Simulation summary

PdZr$_2$ [I4/mmm, No. 139], on the lattice of Ti2Pd
functional: LDA
remark: doubtful: the cell isn't fully relaxed
density of states within about 0.2 eV of the Fermi energy: 0.878 states/eV per atom
⟨v$_F$⟩: 4.158 10⁵ m/s

RuMnW$_2$ [Fm$\bar{3}$m, No. 225]
functional: revTPSS
density of states within about 0.2 eV of the Fermi energy: 1.230 states/eV per atom
spin polarization near E$_F$: 34.27 %
largest on-site spin moment: 1.655 Bohr magnetons

Zn$_4$Au$_2$GeSi [P$\bar{6}$m2, No. 187]
functional: r2SCAN
remark: doubtful
density of states within about 0.2 eV of the Fermi energy: 0.420 states/eV per atom

SrAuCuGe2 [I-4m2]
functional: LDA
density of states within about 0.2 eV of the Fermi energy: 0.306 states/eV per atom

W [Ibam, No. 72]
functional: r²SCAN+SOC
density of states within about 0.2 eV of the Fermi energy: 0.796 states/eV per atom

In$_3$NPSb [P3m1, No. 156]
functional: WC
density of states within about 0.2 eV of the Fermi energy: 0.207 states/eV per atom

Cd$_3$SnSe$_2$Te$_2$ [R3m, No. 160]
functional: r²SCAN+rVV10
density of states within about 0.2 eV of the Fermi energy: 0.135 states/eV per atom

CaCuGe [P-6m2], on the lattice of SrCuGe
functional: PBEsol
density of states within about 0.2 eV of the Fermi energy: 0.524 states/eV per atom
⟨v$_F$⟩: 5.735 10⁵ m/s
isotropically averaged Drude plasma energy: 5.026 eV
ab-plane unscreened plasma frequency: 5.768 eV
Drude plasma energy ħω_p along the c axis: 3.037 eV
bulk resistivity × MFP, directional mean: 13.92 10⁻¹⁶ Ω m²

MoPt2-type Ni$_2$V, +1.6% biaxial strain in the (010) plane, other dimensions held
functional: r2SCAN
density of states within about 0.2 eV of the Fermi energy: 0.861 states/eV per atom
⟨v$_F$⟩: 3.430 10⁵ m/s
strain-induced change in total energy: 8.292 meV/atom
avg. in-plane stress (+ = tension): 7.117 GPa

CoLaC$_2$ [Amm2, No. 38]
functional: PBEsol
density of states within about 0.2 eV of the Fermi energy: 0.401 states/eV per atom
⟨v$_F$⟩: 2.028 10⁵ m/s
isotropically averaged Drude plasma energy: 1.841 eV
bulk resistivity × MFP, directional mean: 33.29 10⁻¹⁶ Ω m²

Ru2CuAl [P4/mmm], on the lattice of Pt2CuAl
functional: LDA
density of states within about 0.2 eV of the Fermi energy: 1.095 states/eV per atom
⟨v$_F$⟩: 3.326 10⁵ m/s

Sb$_4$AlNAs$_4$ [I$\bar{4}$, No. 82], +1% uniaxial strain along [110], other dimensions held
functional: LDA
density of states within about 0.2 eV of the Fermi energy: 0.147 states/eV per atom